Calculated properties

## ZrAu4Al3 in #166
r²SCAN results
G: 24.8 GPa
Young's modulus: 70.1 GPa
Poisson's ratio σ: 0.42
D_calc: 11.6 g cm⁻³
bulk modulus (K): 133 GPa
A^U: 8.1

## Sc9In3N2 in #164
r²SCAN results
G: 56.2 GPa
Young's modulus: 140 GPa
Poisson's ratio σ: 0.24
D_calc: 4.77 g cm⁻³
bulk modulus (K): 90.6 GPa
A^U: 0.41